Calculated properties

- Nb2WRh3Al6 (Cmmm, no. 65): HSE06 hybrid DFT density of states N(E) averaged over approximately EF ± 0.4 eV 0.315 states/eV per atom, Voigt–Reuss–Hill shear modulus 95.93 GPa, Hill-averaged Young's modulus 246.4 GPa, highest Γ-point phonon frequency of the simulation cell 400.4 cm-1, enthalpy of mixing ΔH_mix from the P4/mmm end members NbRhAl2 and WRhAl2 -8.213 meV/atom, Poisson's ratio (Voigt–Reuss–Hill average) 0.284
- BaPt2CuGa4 (R-3m, no. 166), neutral O at an interstitial site (O_i), 32-atom host supercell: HISS density of states N(E) averaged over approximately EF ± 0.4 eV 0.309 states/eV per atom
- Mg2Rh2Si (P4/mbm, no. 127): MS2 density of states N(E) averaged over approximately EF ± 0.4 eV 0.386 states/eV per atom
- Hf4Mn (110) surface (I4/m, no. 87), 10.9 Å thick film: vdW-DF-cx E_vac − EF 3.83 eV
- Sc6Cu5Zn (Cmmm, no. 65): PET-MAD-S 1.6 (machine-learned potential) (remark: without LO-TO splitting) highest Γ-point phonon frequency 237 cm-1
- gamma-titanium aluminide (P4/mmm, no. 123): WC density of states N(E) averaged over approximately EF ± 0.4 eV 0.919 states/eV per atom
- La3Ga3Ge (Imm2, no. 44): r2SCAN meta-GGA heat of formation -0.80 eV per atom
- α-TiAu, substitutional As impurity at the Au site (As_Au), 1 of 16 replaced: PET-OMat-S (machine-learned potential) substitution energy E_sub 0.16 eV
- ScCoCuSn (F-43m, no. 216), substitutional Au impurity at the Cu site (Au_Cu), 1 of 8 replaced: DFT (PBEsol) density of states N(E) averaged over approximately EF ± 0.4 eV 0.706 states/eV per atom
- ordered PbS0.25Se0.75 (P2_1/m, no. 11): r2SCAN meta-GGA (remark: doubtful) electron band mass 0.16 m_e
- CrRu3Pt2 (Pm, no. 6): r2SCAN meta-GGA (remark: doubtful) enthalpy of mixing ΔH_mix from the P-62m end members CrRu5 and CrPt5 19.08 meV/atom
- TaTe2Br2 (C2/m), (110) surface, 11.1 Å film: HSE06 hybrid DFT calculated band gap Eg 0.00 eV
- LiTa3O8 (P21/c): DFT (PBEsol) heat of formation -2.84 eV per atom
- iron(II) fluoride (110) surface (C2/m, no. 12), 9.2 Å thick film: HSE06 hybrid DFT (remark: not the ground state) calculated band gap Eg 2.62 eV
- zirconium ditelluride (110) surface (C2/m, no. 12), 10.7 Å thick film: optB88-vdW E_vac − EF 4.60 eV
- Zr5Te2S2 (C2/m, no. 12): r2SCAN meta-GGA mean atomic volume 22.6 A^3/atom
- ordered Zr0.5Ti0.5I2, substitutional Nb impurity at the Zr site (Nb_Zr) in a sheet, 1 of 6 replaced: r2SCAN meta-GGA E_vac − E_CBM 3.70 eV
- CrCo5 (010) surface (Amm2, no. 38), 4.9 Å thick film: DFT (PBEsol) density of states N(E) averaged over approximately EF ± 0.2 eV 1.454 states/eV per atom, electron spin polarization in an energy window around EF -39.13 %, maximum site-projected spin moment 1.880 μB
- LaIr2B2C (I4/mmm, no. 139): DFT (PBEsol) mean atomic volume 12.9 A^3/atom
- lithium cadmium borate (001) surface (P-1, no. 2), 5.5 Å thick film: DFT (PBEsol) specific surface energy 0.31 J/m^2
- ordered Ba0.5Sr0.25Ca0.25O (P4/mmm, no. 123): SevenNet-0 (machine-learned potential) Debye temperature derived from elastic moduli 338.8 K
- ScPtZn (P-62m): HSE06 hybrid DFT heat of formation -1.02 eV per atom
- Ba3NbSn2O9 (P-3m1): r2SCAN meta-GGA (remark: doubtful: the average over energy may be far from the value at the Fermi level itself, and can even change the other way) density of states N(E) averaged over approximately EF ± 0.4 eV 0.269 states/eV per atom
- Ba3NiN2O (P4/mmm, no. 123), substitutional Cl impurity at the O site (Cl_O), 1 of 4 replaced: r2SCAN50 (remark: doubtful: the moment doesn't fit the electron count, so bands are partly filled on this k-mesh) calculated maximum gap around the Fermi energy 2.697 eV, calculated gap between the highest occupied and lowest unoccupied levels 0.000 eV, net spin magnetisation per cell 8 μB, maximum site-projected spin moment 1.474 μB
- Mg2NiCu (110) surface (Fm-3m, no. 225), 6.5 Å thick film: DFT (PBEsol) density of states N(E) averaged over approximately EF ± 0.2 eV 0.501 states/eV per atom
- TiSiC2 (Pmc2_1, no. 26): r2SCAN meta-GGA heat of formation -0.28 eV per atom
- CoMn2TiO6 (R3, no. 146), substitutional Cd impurity at the Mn site (Cd_Mn) (site 1 of 2), 1 of 8 replaced: DFT (PBEsol) (remark: doubtful: the moment doesn't fit the electron count, so bands are partly filled on this k-mesh) net spin magnetisation per cell 18.84 μB, maximum site-projected spin moment 3.781 μB
- CaMg6Y2 (P6/mmm, no. 191): DFT (PBEsol) heat of formation -0.06 eV per atom
- YAu2 (001) surface (I4/mmm, no. 139), 17.9 Å thick film: DFT (PBEsol) density of states N(E) averaged over approximately EF ± 0.2 eV 0.509 states/eV per atom
- Ag2Zn2Sn (P4/mbm), Au substituting for Zn, 1 in 12: DFT-LDA (remark: doubtful: it includes the strain energy of another functional's geometry) substitution energy E_sub -0.57 eV
- Hf4GeC2Bi (P-6m2), neutral N interstitial, 32-atom cell, from the pure elements: DFT (PBEsol) (remark: doubtful) formation energy -0.76 eV
- LiNbO3-type lithium tantalate, substitutional Au impurity at the Ta site (Au_Ta), 1 of 14 replaced: PET-MAD-S 1.6 (machine-learned potential) substitution energy E_sub 12.49 eV